With EAM (force field), we obtain for rhombohedral TiCo$_2$Al$_2$ in R3m (remark: doubtful: it relaxed to a cell whose proportions differ from the given one's by over 8%) a lowest optical phonon at the zone centre (negative if imaginary) of 67.28 cm⁻¹.